## gaseous La(NH2)3, name: triamidolanthanum
ωB97M-V without VV10//ωB97X-D3(BJ) results
remark: not checked against measurements
rotationally averaged electronic polarisability in the static limit: 11.9 Å^3

## β-phase Si3N4 (0001) surface with areal densities of 6.0 NH2/nm² and 6.0 NH/nm², band of the symmetric N-H stretch of weakly hydrogen-bonded NH2 bonded to Si (3 modes per cell) at the reacting site before the step N-H* + HfCp(NMe2)3 → N-Hf(C5H5)(NMe2)2* + HNMe2, cell area 1.5 nm²
PBEsol results
remark: not checked against measurements; rough, from few k-points
sum of the two in-plane components of the infrared intensity per cell: 760 km/mol

## solid Zr2(C6H15NSi)2(NMe2)4 (C6H15NSi has SMILES CC(C)(C)[Si](C)(C)[N-2]), molecular crystal in the P21/c structure, primitive cell of 2 formula units
r2SCAN+rVV10//rev-vdW-DF2 results
remark: the same calculation in rev-vdW-DF2 missed its lab check on differences between like compounds; melting and decomposition are ignored; a very soft mode may overstate the entropy and pressure
log10 of the 25 °C saturation vapor pressure in Pa: -7.5
log10 of the 100 °C saturation vapor pressure in Pa: -1.9
log10 of the 150 °C saturation vapor pressure in Pa: 0.7
log10 of the 200 °C saturation vapor pressure in Pa: 2.7
temperature at which the vapour pressure of the solid reaches 1 Torr: 458 K

## the CsCl-type RuAl(110) / 7.9 O atoms per nm² / CsCl-type RuAl(110) junction, listed from the bottom up, close-packed rows parallel
PBEsol results
remark: the same calculation in r2SCAN missed its lab check; an idealized interface; the parted faces rebuild
work of separation W_sep at the weakest plane: 3.44 J m-2

## interstitial H in amorphous In-Ga oxide (In:Ga = 1:5), charge -1, as a hydroxyl whose O is bonded to Ga at 1.88 Å, Ga at 1.95 Å, with the next O 1.58 Å from H
r2SCAN results
remark: a learned potential made the glass; this method's wavenumbers just missed their lab check
calculated harmonic O-H stretch frequency: 2928 cm-1
O-H bond length: 1.004 Å
QTAIM charge of H: 0.62 e

## monoclinic HfO2 [P21/c], carbon-hydrogen pair (C_O–H_i), charge +1, on the O site with 3 Hf at 2.04 to 2.14 Å, atom: C with 1 H at 1.09 Å, 1 O at 1.53 Å and 3 Hf at 2.18 to 2.84 Å, part of the defect
HSE06 ΔSCF on r2SCAN geometries results
remark: such values missed their lab check
C 1s XPS chemical shift vs. interstitial C (q = +4): -8.63 eV

## coincidence interface of Ru(0001) with O-terminated α-quartz SiO2(0001), commensurate 13:4 interface supercell, rotated 13.9°, SiO2 strained -0.9%/-0.9%
r2SCAN results
remark: not checked against measurements; an idealized interface; the bare oxygen-rich face may have a lower form; its electronic or magnetic state is unsure
energy per unit area to cleave the Ru just behind its interfacial layer: 5.56 J m-2

## A-La2O3, silicon-vacancy pair (SiLa–VLa), charge -2, atom: Si with 4 O at 1.64 to 1.67 Å, part of the defect
r2SCAN results
ground-state Bader charge of Si: 3.15 e

## pristine am-InGaZnO4 surface, Cl atom (bonded to In) of intact adsorbed InCl3, areal coverage of 0.86 per square nanometer
r2SCAN ΔSCF on r2SCAN+rVV10 geometries results
remark: not checked against measurements; one small patch, and a learned potential made the glass
ΔEB(Cl 2p3/2) relative to In-bonded Cl in InCl3 gas: -1.76 eV
initial-state part of BE(Cl 2p3/2) − BE(2p3/2 of In-bonded Cl in InCl3 gas): -0.65 eV
screening contribution to the Cl 2p3/2 binding energy shift with respect to Cl bound to In in gaseous InCl3: -1.11 eV

## rutile-type TiO2, (111)-oriented film strained by 25% of its lattice mismatch with IrO2, C2/m phase
LDA results
remark: not checked against measurements
elastic strain energy relative to the stress-free state: 2.2 meV per formula unit
avg. in-plane stress (tensile +, compressive −): -0.4 GPa
in-plane strain εa imposed through the basal lattice constant (tensile > 0): -0.61 %
in-plane strain imposed via lattice parameter c (positive = tensile): 1.89 %

## Si dangling bond with two C back-bonds and one N back-bond near the nitridated SiO2/4H-SiC(11-20) interface, 0.6 Å into the 4H-SiC from interface 1, total charge 0, reaction: Si-H → bare Si + H on a nearby anion
r2SCAN results
remark: one path at one site in one model; the same calculation in HSE06 missed its lab check
forward reaction barrier: 2.85 eV

## H/Si(001)-(2×1) with ε∥ = +3.0%, reaction Ge2H6(g) + H* → GeH3* + GeH4(g) (exchange with a surface group; the molecule's Ge atom gives one of its own H atoms to the leaving group, and takes the surface's) at a surface Si atom, 2.51 nm² surface cell
transition-state theory on ωB97M-V//r2SCAN+rVV10 with a CCSD(T) cluster correction results
remark: not checked against measurements
log10(k/s⁻¹) from the adsorbed state at 800 °C: 5.3
log10(k/s⁻¹) from the adsorbed state at 1000 °C: 6.7

## otherwise H-covered Ge(001)-2×1, band of the antisymmetric Si-H stretch of SiH3 bonded to Ge (4 modes per cell) at the reacting site after the step Si2H6(g) → SiH3* + SiH3* (at the two atoms of one dimer (bare Ge and bare Ge)), 2.6 nm² cell
r2SCAN+rVV10 results
remark: the product may have lower forms
average bond length for the stretching mode: 1.485 Å
Cartesian spring constant between the bonded atoms along the internuclear axis: 16.7 eV/Å²

## amorphous SiO2 film surface with an areal OH density of 4.1/nm², MoCl5 adsorbed on a full inhibitor layer of acetic acid (bound by AcOH + OH* → C2H3O2* + H2O; 3.4 per nm²), 1.45 nm² supercell
rev-vdW-DF2//r2SCAN+rVV10 results
remark: not checked against measurements; one patch of a glass that a learned potential made; the slab has a lower form
adsorption energy for molecular (undissociated) adsorption, negative if favorable: -0.99 eV

## the reaction Si2H6* → 2 SiH3* on Si-terminated TiSi(210) (axes b < c < a)
harmonic transition-state theory on r2SCAN+rVV10//rev-vdW-DF2 results
remark: the same calculation in rev-vdW-DF2 missed its lab check on barriers
log10 of the reverse rate constant in s⁻¹ at 300 °C, per site at unit coverages: 6.5
log10 of the reaction probability per incident gas molecule at 300 °C: 0.0

## cubic GaP [F-43m], Ga-site As at the (111) ISF, 0 charge state, referenced to the corresponding site in the bulk
HSE06 on r2SCAN geometries (VASP) results
remark: not checked against measurements
segregation energy in a hexagonally stacked layer 0.4 Å from the fault centre towards the cation face: -0.183 eV
relative energy of the site in a hexagonally stacked layer 2.8 Å from the fault centre towards the anion-terminated face: -0.041 eV

## amorphous Ir45Ta55, without spin polarization, covalent radii sum plus 0.45 Å tolerance for neighbours
r2SCAN results
remark: a learned potential made the glass
N_Ir-Ir (mean coordination number): 3.72
average coordination number of Ir by Ta: 7.60
average coordination number of Ta by Ir: 6.22
N_Ta-Ta (mean coordination number): 7.49

## unpassivated clean GaN(11-20) surface, neutral Ge atom on Ga's site, 1.14 nm² surface cell
r2SCAN+rVV10 results
remark: the reference has a trapped carrier, so it depends on that one's depth
Bader charge of the Ge atom (in the top atomic layer): 1.51 e
Bader charge of the Ge atom (in the second atomic layer): 2.06 e
Bader charge of the Ge atom (in the third atomic layer): 2.06 e
Bader charge of the Ge atom (in the fourth atomic layer): 2.06 e
Bader charge of the Ge atom (in the fifth atomic layer): 2.06 e

## Mo(110), with half a layer of O in threefold hollows (2×1), surface Mo atom (bonded to O and 10 Mo, and to C and In of the adsorbate; 1.1 Å below the adsorbate-free surface's top heavy atom) beside reacted InMe3 (split into CH3In (on Mo) and 2 × CH3 (on Mo)), coverage 0.89 per nm²
r2SCAN ΔSCF on r2SCAN+rVV10 geometries results
remark: its lab check passed, but had no case like this; other products may be lower
Mo 3d5/2 XPS peak position on a Fermi-referenced binding-energy scale calibrated with one measured line: 228.08 eV
binding energy offset of the molybdenum 3d5/2 photoemission peak from the substrate's own peak: 0.19 eV
initial-state contribution to the substrate-referenced molybdenum 3d5/2 binding-energy shift: 0.27 eV
relaxation contribution to the Mo 3d5/2 chemical shift with respect to the substrate peak: -0.08 eV

## gaseous GePhCl3⁻, doublet, anion of: trichloro(phenyl)germane
ωB97X-D3(BJ) results
Ge–C interatomic distance (central atom to ligand): 1.982 Å
shortest central atom–ligand distance d(Ge–Cl): 2.221 Å
longest Ge–Cl distance from the central atom to a ligand: 2.375 Å
smallest C–Ge–Cl valence angle: 98 °
θ_max(C–Ge–Cl): 101 °
smallest Cl–Ge–Cl valence angle: 98 °

## substitution of Si by As at the coincidence interface formed by the Si-terminated (111) surface of CoSi2 and the (0001) surface of β-Si3N4, 1 solute per 0.49 nm², 4:1 surface unit cell match, twist angle 0°, Si3N4 strain -1.2% and -1.2%
RPBE results
remark: not checked against measurements; an idealized interface, with no sites tried inside the Si3N4
lowest segregation energy, referenced to a substitutional site in bulk CoSi2 (negative values favour segregation): -0.11 eV

## monoclinic P21/c ZrO2, -3% biaxial strain relative to the polar phase's (111) plane, lowest-energy orientation for this phase
r2SCAN+rVV10 results
remark: not checked against measurements
ΔE relative to the polar Pca2_1 film: 10.6 meV per formula unit

## antipolar orthorhombic Hf0.5Zr0.5O2 (space group Pbca) in which lanthanum substitutes for 12.5% of the cations and fluorine for 6.25% of the anions, fully relaxed, single Hf14Zr14La4O60F4 SQS
PBEsol results
remark: not checked against measurements
energy difference from the polar Pca2_1 phase, E − E(Pca2_1): -3.7 meV per formula unit

## neutral C atom interacting with a neutral K atom in vacuum, lowest electronic state obtained, classical binary collision, repulsive part of the potential only, energy in the centre-of-mass frame
scalar-relativistic LDA results
remark: not checked against measurements
σm at 100 eV: 2.02 Å²
σm at 300 eV: 1.11 Å²
σm at 1000 eV: 0.448 Å²
σm at 3000 eV: 0.173 Å²

## gas-phase reaction HF + SiH(OSiH3)3 → H2 + SiF(OSiH3)3, second reactant: a molecular model of a hydride; surface modeled: silica
ωB97M-V//ωB97X-D3(BJ) results
remark: not checked against measurements
reaction enthalpy ΔHr (298 K): -145.6 kJ mol⁻¹
Gibbs free energy of reaction at 100 °C and 1 bar: -137.6 kJ mol⁻¹
Gibbs free energy of reaction at 200 °C and 1 bar: -135.6 kJ mol⁻¹
Gibbs free energy of reaction at 300 °C and 1 bar: -133.7 kJ mol⁻¹
Gibbs free energy of reaction at 400 °C and 1 bar: -132.0 kJ mol⁻¹

## one Ni atom on free-standing monolayer 1H-MoS2 with one S vacancy in the upper face
HSE06+rVV10 on r2SCAN+rVV10 geometries results
remark: not checked against measurements
activation energy for passing through the sheet from above, starting from the landing site: 4.21 eV
penetration barrier from below, relative to the landing site: 2.95 eV

## Si-terminated fluorite-type CoSi2(111) with one Al adatom per surface cell, cut leaving the top layer 0.77 Å over a (Co) layer, lateral cell area 147 Å²
r2SCAN results
mean Co-Al bond length at the interface with the substrate, added-atom bonds only: 2.57 Å
mean Si-Al bond length at the interface with the substrate, added-atom bonds only: 2.48 Å

## interstitial hydrogen near the interface between Si3N4 and Si(111), 3.3 Å deep in the amorphous Si3N4 measured from interface #1, number of bonds: 1 to N for charge +1 e, 1 to Si for charge -1 e
r2SCAN results
remark: one site in one model; shallow levels aren't counted
thermodynamically stable charge state across the entire band gap of Si: 1 e

## rock-salt MgO, boron-vacancy pair (BMg–VO), ground-state configuration in each charge state
HSE06 results
remark: the supercell may bias an open shell's anisotropy; not checked against measurements
minimum dE_f/dε over defect orientations for biaxial tensile strain in the (001) plane, q = +2, EF at the VBM: -118 meV/%
largest (most positive) strain derivative of the formation energy among defect orientations, (001) biaxial tension, charge state +2, Fermi level at the valence band maximum: -67 meV/%
dE_f/dε for uniaxial stress ∥ [110] (ε > 0 in tension, q = +2, EF = E_VBM, min. over orientations): -78 meV/%
maximum strain derivative of the defect formation energy over orientations, uniaxial tension along [110], charge state +2, Fermi level at the VBM: -12 meV/%

## aqueous H3PO4 etch reaction that breaks the In-O bond of [In(OH)3-OSi(OH)3]⁻ (In-silicate model cluster), 1 M etchant, 3 more waters treated explicitly, bond from the metal to the incoming group forms first
ωB97M-V/C-PCM//B3LYP-D4 results
remark: this method missed its lab check; the metal has fewer neighbors than in many solids, so may react far more easily than its film; the metal may hold too few waters; ωB97M-V's barriers on metals are below measured ones; forms with a further bridge, which can be much lower, were left out
Gibbs free energy barrier at 25 °C (largest rise from the reactants or any preceding minimum, including off-path minima): 48.7 kJ mol⁻¹
per-bond log10 TST rate (rate in s⁻¹) for 1 M etchant at T = 25 °C: 4.3

## In-Zn-O in the amorphous phase (In:Zn at. ratio 1:3), Zn atom (neighbours O at 1.91, 1.93, 1.95 and 1.97 Å; nearest metal Zn at 2.78 Å; 2.51 Å from the defect) at interstitial H (charge +1; as a hydroxyl; nearest metals Zn at 2.4 Å, Zn at 2.5 Å, Zn at 2.5 Å, Zn at 2.5 Å and In at 2.6 Å)
HSE06 ΔSCF on r2SCAN geometries results
remark: not checked against measurements; a learned potential made the glass; without the cell's charged background, about 0.2 eV higher per unit of positive charge
Zn 2p XPS binding energy shift vs. the mean over Zn atoms in the defect-free film: 0.19 eV

## hexagonal La7Pd3 [P63mc], DFT-r2SCAN optimised crystal structure
HSE06 + Boltzmann transport with a constant mean free path results
remark: not checked against measurements
[ρ(B) − ρ(0)]/ρ(0) (orbital, B ⊥ J, mean of three axes, Bλ = 100 T nm): 4.2 %
[ρ(B) − ρ(0)]/ρ(0) (orbital, B ⊥ J, mean of three axes, Bλ = 1000 T nm): 120 %
longitudinal orbital magnetoresistance Δρ/ρ at Bℓ = 100 T nm, averaged over three axes: 2.0 %
longitudinal orbital magnetoresistance Δρ/ρ at Bℓ = 1000 T nm, averaged over three axes: 38 %